crystal & system & functional & remark & E_b (>0 bound) vs. interstitial F at 4.7 Å in a-Si3N4, E_F at mid-gap of GaN [eV] & F passivation (binding) energy vs. interstitial F at 4.7 Å depth in amorphous Si3N4, E_C − E_F = 0 in GaN, positive if bound [eV] \\
\hline
an N dangling bond (backed by two Si and one Ga) with added F near the interface of Si3N4 on the polar faces of GaN & 1.3 Å into the amorphous Si3N4 from interface 1, the Ga face, (0001), of GaN against Si3N4 & DFT-HSE06 & one site in one model; the site was built around H, so may be tight; a lower structure may be missing; the passivant doesn't stay bonded at the defect; the defect moves or rebonds away from this site; not checked against measurements & -0.24 & -0.24 \\